Within r2SCAN meta-GGA, Na2MgSiO4 (Pc, monoclinic) is found to have a maximum directional lattice thermal conductivity at 300 K from the Boltzmann transport equation with r2SCAN of 7.43 W/m-K.
Within r²SCAN+rVV10, AgMgGaSe3 (Cm) (remark: without LO-TO splitting) is found to have a highest-frequency Γ mode without LO–TO splitting of 308 1/cm.
MAB phase Mn2AlB2 (Cmmm) was studied in r²SCAN, from the Fermi surface, where its mean intraband plasma frequency equals 3.74 eV.
BaCeO3 (Pnma, orthorhombic) was studied in TASK, where its calculated energy difference ΔE_g between the smallest direct and fundamental band gaps in TASK equals 0.00 eV.
The (131) surface of FeCoB3 (Cmcm) was studied in r2SCAN meta-GGA, where its WF equals 4.89 eV.
V4O5F7 (P1) was studied in r²SCAN+U, where its calculated energy gap equals 0.95 eV.
Within AMSET without the carriers' screening of phonons (r²SCAN's bands fitted to HSE06's, with spin-orbit coupling), Ca2W3O8 (Cm, monoclinic) is found to have an electron mobility at 600 K (AMSET) of 1 cm²/Vs, a maximum n-type power factor at 600 K (AMSET) of 3.0 μW/(cm K²), a Seebeck coefficient calculated with AMSET at 600 K and an electron concentration of 10¹⁹ cm⁻³ of -560 μV/K, a maximum figure of merit zT under electron doping at 600 K using an assumed lattice thermal conductivity of 0.17, a μ_e (AMSET, 600 K, second-best axis) of 0.0 cm²/Vs and an intrinsic electron–polar-phonon scattering rate at 600 K of 334.0 per ps.
Li3AgS2 (Ibam) was studied in r²SCAN+rVV10, where its maximum directional lattice thermal conductivity at 300 K from the Boltzmann transport equation with r2SCAN equals 3.51 W/m-K.
Within r2SCAN meta-GGA, Ge5Te6 (P-31c, trigonal) is found to have a mean atomic volume of 31.3 Å³ per atom.
a Ti5Os(100) slab (Cmmm, orthorhombic) was studied in r2SCAN meta-GGA, where its WF equals 4.47 eV.
HfGe2O6 (P-31m) was studied in HSE06 hybrid DFT, where its calculated smallest direct gap equals 6.05 eV.
Within r2SCAN meta-GGA, the (01-13) surface of LiGdTe2 (P3m1) is found to have a specific surface energy of 0.35 J m-2.
Within r2SCAN meta-GGA, Mg3In2S6 (R3, rhombohedral) is found to have a mean atomic volume of 24.8 Å³ per atom.
Sc2SiTe (R-3m, rhombohedral) was studied in Boltzmann equation in r²SCAN+rVV10 (remark: without scattering by electrons; metallic, and in good metals electrons carry most of the heat; the lattice part leaves out scattering by electrons, so may be too high), where its electronic thermal conductivity at 300 K from the Wiedemann–Franz law (r2SCAN) equals 34.00 W/m-K, its lattice thermal conductivity anisotropy κ_max/κ_min at 300 K (dispersion-corrected r2SCAN) equals 1.01, its κ_lat along the lowest-conductivity axis (T = 300 K, r2SCAN+rVV10) equals 10.29 W/m-K and its isotropic average of the lattice thermal conductivity tensor at 300 K (Boltzmann transport, r2SCAN meta-GGA) equals 10.34 W/m-K.
CdGeAsP (I212121) was studied in a fit to the RPA's screening (on r²SCAN's bands), where its inverse screening radius equals 1.20 Å⁻¹.
Within r²SCANh, ZnGeAsP (I212121) is found to have an ε(0) of 12.4.